Relaxed structures from a DFT study of the step N-H* + Hf(NEtMe)4 → N-Hf(NEtMe)3* + HNEtMe on Si(100)-(2×1), with one NH2 and one H on each dimer, and every NH2 on the same side of the row

They can include metastable forms, forms that only their symmetry keeps from distorting, and reference structures, such as a clean host or a free molecule. Many lattices were held, and may come from another functional. Learned potentials proposed many of the starting structures, and made any amorphous part.

A slab (9 C, 51 H, 1 Hf, 7 N and 56 Si atoms), relaxed in r2SCAN+rVV10 with the first 32 atoms held:
124
Lattice="10.8715 0 0 0 10.8715 0 0 0 26" pbc="T T F"
H 0.806 0.806 4.755
H 6.239 0.804 4.75
H 1.912 1.912 4.755
H 7.35 1.914 4.75
H 3.524 3.524 4.755
H 8.957 3.522 4.75
H 4.63 4.63 4.755
H 10.068 4.632 4.75
H 0.804 6.239 4.75
H 6.242 6.242 4.755
H 7.348 7.348 4.755
H 1.914 7.35 4.75
H 3.522 8.957 4.75
H 8.959 8.959 4.755
H 4.632 10.068 4.75
H 10.066 10.066 4.755
Si 0 0 5.678
Si 5.436 0 5.678
Si 2.718 2.718 5.678
Si 8.154 2.718 5.678
Si 0 5.436 5.678
Si 5.436 5.436 5.678
Si 2.718 8.154 5.678
Si 8.154 8.154 5.678
Si 4.077 1.359 7.037
Si 9.513 1.359 7.037
Si 1.359 4.077 7.037
Si 6.795 4.077 7.037
Si 4.077 6.795 7.037
Si 9.513 6.795 7.037
Si 1.359 9.513 7.037
Si 6.795 9.513 7.037
Si 8.129 0.025 8.391
Si 5.446 2.702 8.397
Si 10.849 2.744 8.393
Si 8.178 5.414 8.391
Si 2.695 5.457 8.397
Si 0.027 8.12 8.388
Si 5.412 8.177 8.392
Si 2.745 10.851 8.389
Si 9.513 9.501 9.648
Si 1.372 1.369 9.66
Si 4.063 4.076 9.691
Si 6.791 6.79 9.664
Si 6.789 1.366 9.824
Si 9.518 4.087 9.832
Si 1.357 6.785 9.839
Si 4.074 9.511 9.829
Si 0.027 10.846 10.939
Si 2.697 2.724 11.022
Si 5.441 5.435 10.993
Si 8.159 8.146 10.971
Si 5.433 0.005 11.221
Si 8.154 2.723 11.214
Si 2.725 8.141 11.229
Si 0.009 5.424 11.256
Si 9.623 1.28 12.385
Si 6.876 9.442 12.447
Si 4 1.425 12.484
Si 6.734 4.154 12.483
Si 4.166 6.729 12.485
Si 9.441 6.877 12.474
Si 1.298 9.586 12.458
Si 1.411 3.988 12.552
Si 8.681 10.403 13.625
Si 2.195 0.509 13.688
Si 4.932 3.224 13.684
Si 3.243 4.95 13.732
Si 7.651 5.955 13.7
Si 5.962 7.683 13.721
Si 10.374 8.676 13.681
Si 0.427 2.183 13.768
H 2.598 0.099 15.073
H 7.591 1.002 15.087
H 5.315 2.859 15.086
H 8.027 5.585 15.101
H 10.785 8.27 15.054
N 8.224 0.212 15.224
N 10.657 2.449 15.343
N 3.026 5.458 15.384
N 5.686 8.24 15.357
H 5.059 9.034 15.442
H 2.464 6.285 15.548
H 0.013 3.368 15.717
H 7.679 10.405 15.757
H 5.38 7.527 16.011
H 2.79 4.756 16.073
H 5.656 0.734 16.477
Hf 9.754 1.291 16.866
H 8.613 9.048 16.891
H 1.299 9.16 16.999
H 10.091 8.114 17.075
H 1.46 0.022 17.22
H 1.751 2.281 17.198
H 6.748 3.617 17.215
N 10.361 10.208 17.172
C 9.57 9.021 17.422
C 5.6 0.989 17.54
H 8.462 3.925 17.51
N 7.951 1.898 17.62
H 5.127 1.971 17.617
C 0.882 10.022 17.555
H 1.15 4.677 17.724
C 7.617 3.295 17.808
H 4.942 0.264 18.029
H 7.392 10.833 18.149
C 6.983 0.982 18.195
C 1.41 2.573 18.2
N 0 2.246 18.328
H 2.797 4.247 18.256
C 1.73 4.053 18.414
H 9.34 8.868 18.488
H 2.008 1.979 18.918
H 7.399 3.518 18.866
C 1.118 9.824 19.049
H 6.858 1.201 19.271
H 2.189 9.757 19.265
H 1.491 4.376 19.429
H 0.648 8.907 19.414
H 0.704 10.669 19.606
C 10.386 2.495 19.673
H 9.388 2.069 19.801
H 10.316 3.566 19.916
H 0.173 2.038 20.431

A slab (9 C, 51 H, 1 Hf, 7 N and 56 Si atoms), relaxed in rev-vdW-DF2 with the first 32 atoms held:
124
Lattice="10.8715 0 0 0 10.8715 0 0 0 26" pbc="T T F"
H 0.806 0.806 4.755
H 6.239 0.804 4.75
H 1.912 1.912 4.755
H 7.35 1.914 4.75
H 3.524 3.524 4.755
H 8.957 3.522 4.75
H 4.63 4.63 4.755
H 10.068 4.632 4.75
H 0.804 6.239 4.75
H 6.242 6.242 4.755
H 7.348 7.348 4.755
H 1.914 7.35 4.75
H 3.522 8.957 4.75
H 8.959 8.959 4.755
H 4.632 10.068 4.75
H 10.066 10.066 4.755
Si 0 0 5.678
Si 5.436 0 5.678
Si 2.718 2.718 5.678
Si 8.154 2.718 5.678
Si 0 5.436 5.678
Si 5.436 5.436 5.678
Si 2.718 8.154 5.678
Si 8.154 8.154 5.678
Si 4.077 1.359 7.037
Si 9.513 1.359 7.037
Si 1.359 4.077 7.037
Si 6.795 4.077 7.037
Si 4.077 6.795 7.037
Si 9.513 6.795 7.037
Si 1.359 9.513 7.037
Si 6.795 9.513 7.037
Si 8.129 0.025 8.402
Si 5.445 2.703 8.41
Si 10.848 2.744 8.405
Si 8.179 5.413 8.401
Si 2.695 5.457 8.409
Si 0.027 8.12 8.4
Si 5.412 8.178 8.403
Si 2.743 10.853 8.4
Si 1.372 1.371 9.685
Si 4.061 4.076 9.716
Si 6.791 6.789 9.683
Si 9.514 9.503 9.671
Si 6.789 1.368 9.843
Si 4.073 9.513 9.847
Si 9.518 4.087 9.852
Si 1.356 6.784 9.86
Si 5.443 5.434 11.024
Si 8.16 8.144 11
Si 0.028 10.846 10.975
Si 2.692 2.727 11.061
Si 5.431 0.007 11.247
Si 8.154 2.725 11.245
Si 0.01 5.422 11.286
Si 2.725 8.143 11.255
Si 9.623 1.284 12.43
Si 4.001 1.424 12.525
Si 6.736 4.155 12.526
Si 4.167 6.734 12.519
Si 9.443 6.875 12.512
Si 6.874 9.445 12.48
Si 1.301 9.585 12.502
Si 1.406 3.992 12.604
Si 2.201 0.506 13.746
Si 4.935 3.223 13.738
Si 10.376 8.673 13.733
Si 8.676 10.404 13.67
Si 0.424 2.184 13.829
Si 3.244 4.961 13.781
Si 7.655 5.956 13.754
Si 5.959 7.689 13.766
H 2.622 0.083 15.135
H 7.551 1.003 15.14
H 5.326 2.847 15.148
H 10.79 8.25 15.114
H 8.04 5.581 15.165
N 8.194 0.209 15.281
N 10.642 2.453 15.414
N 3.039 5.509 15.437
N 5.676 8.262 15.412
H 5.04 9.064 15.486
H 2.484 6.356 15.583
H 10.839 3.397 15.77
H 7.641 10.383 15.801
H 2.792 4.82 16.15
H 5.354 7.544 16.069
H 5.601 0.71 16.601
Hf 9.73 1.294 16.944
H 1.261 9.104 17.024
H 9.989 8.11 17.1
H 8.526 9.115 17.071
H 6.696 3.618 17.233
H 1.469 10.848 17.237
H 1.739 2.233 17.287
N 10.345 10.203 17.251
H 8.424 3.948 17.505
C 9.53 9.031 17.522
C 0.876 9.985 17.594
C 5.556 0.993 17.667
N 7.917 1.912 17.696
H 5.071 1.981 17.726
C 7.578 3.319 17.835
H 1.167 4.658 17.78
H 4.904 0.27 18.187
C 6.952 1.01 18.308
C 1.397 2.547 18.291
H 2.822 4.203 18.321
H 7.364 10.852 18.291
N 10.85 2.241 18.422
C 1.743 4.03 18.484
H 9.378 8.846 18.606
H 7.364 3.581 18.895
H 1.992 1.951 19.025
C 1.156 9.778 19.086
H 2.242 9.697 19.265
H 6.834 1.265 19.387
H 1.51 4.376 19.502
H 0.687 8.858 19.468
H 0.77 10.632 19.666
C 10.367 2.485 19.775
H 9.344 2.097 19.891
H 10.343 3.562 20.042
H 0.138 1.981 20.531

A slab (9 C, 51 H, 1 Hf, 7 N and 56 Si atoms), relaxed in PBEsol with the first 32 atoms held:
124
Lattice="10.8715 0 0 0 10.8715 0 0 0 26" pbc="T T F"
H 0.806 0.806 4.755
H 6.239 0.804 4.75
H 1.912 1.912 4.755
H 7.35 1.914 4.75
H 3.524 3.524 4.755
H 8.957 3.522 4.75
H 4.63 4.63 4.755
H 10.068 4.632 4.75
H 0.804 6.239 4.75
H 6.242 6.242 4.755
H 7.348 7.348 4.755
H 1.914 7.35 4.75
H 3.522 8.957 4.75
H 8.959 8.959 4.755
H 4.632 10.068 4.75
H 10.066 10.066 4.755
Si 0 0 5.678
Si 5.436 0 5.678
Si 2.718 2.718 5.678
Si 8.154 2.718 5.678
Si 0 5.436 5.678
Si 5.436 5.436 5.678
Si 2.718 8.154 5.678
Si 8.154 8.154 5.678
Si 4.077 1.359 7.037
Si 9.513 1.359 7.037
Si 1.359 4.077 7.037
Si 6.795 4.077 7.037
Si 4.077 6.795 7.037
Si 9.513 6.795 7.037
Si 1.359 9.513 7.037
Si 6.795 9.513 7.037
Si 8.128 0.026 8.389
Si 5.446 2.701 8.397
Si 10.847 2.745 8.393
Si 8.181 5.414 8.391
Si 2.693 5.458 8.395
Si 0.027 8.119 8.39
Si 5.412 8.179 8.391
Si 2.745 10.851 8.39
Si 9.512 9.504 9.649
Si 1.371 1.371 9.662
Si 4.058 4.074 9.688
Si 6.794 6.794 9.663
Si 6.79 1.364 9.823
Si 9.52 4.087 9.834
Si 1.355 6.781 9.838
Si 4.076 9.512 9.829
Si 0.025 10.848 10.944
Si 2.692 2.728 11.029
Si 5.443 5.431 10.983
Si 8.16 8.15 10.978
Si 5.438 0.002 11.221
Si 8.156 2.721 11.21
Si 2.727 8.136 11.218
Si 0.014 5.418 11.261
Si 9.624 1.288 12.395
Si 1.304 9.579 12.449
Si 4.004 1.423 12.475
Si 6.735 4.152 12.471
Si 4.171 6.728 12.469
Si 9.445 6.874 12.471
Si 6.88 9.449 12.46
Si 1.411 3.986 12.57
Si 8.696 10.404 13.636
Si 2.198 0.505 13.671
Si 4.934 3.224 13.672
Si 3.257 4.953 13.728
Si 7.646 5.955 13.683
Si 5.962 7.675 13.711
Si 10.376 8.678 13.671
Si 0.438 2.169 13.782
H 2.592 0.093 15.073
H 5.32 2.849 15.087
H 8.018 5.58 15.098
H 10.77 8.292 15.074
H 7.602 0.925 15.201
N 8.287 0.159 15.28
N 10.703 2.406 15.383
N 3.073 5.496 15.381
N 5.674 8.2 15.363
H 2.51 6.337 15.528
H 5.054 9.011 15.452
H 0.059 3.336 15.758
H 7.801 10.293 15.813
H 5.322 7.463 15.983
H 2.84 4.806 16.1
H 5.695 0.663 16.723
Hf 9.814 1.266 16.927
H 9.97 8.14 16.981
H 1.297 9.064 17.099
H 1.815 2.163 17.222
H 6.768 3.564 17.202
H 8.547 9.175 17.248
H 1.535 10.811 17.237
N 10.406 10.195 17.301
H 8.502 3.923 17.38
C 9.6 9.026 17.549
C 0.93 9.972 17.637
N 8.027 1.899 17.689
H 1.317 4.61 17.671
C 5.685 0.992 17.778
H 5.212 1.987 17.809
C 7.681 3.299 17.777
C 1.488 2.508 18.223
H 2.96 4.119 18.219
H 5.04 0.299 18.345
C 7.093 1.023 18.367
N 0.07 2.246 18.365
C 1.877 3.976 18.384
H 7.508 10.865 18.373
H 9.575 8.733 18.621
H 7.511 3.61 18.832
H 2.07 1.908 18.964
C 1.215 9.833 19.128
H 2.295 9.698 19.311
H 7.017 1.317 19.441
H 1.654 4.351 19.397
H 0.695 8.966 19.569
C 10.472 2.554 19.699
H 0.881 10.741 19.659
H 9.425 2.232 19.82
H 10.514 3.638 19.94
H 0.207 2.033 20.477
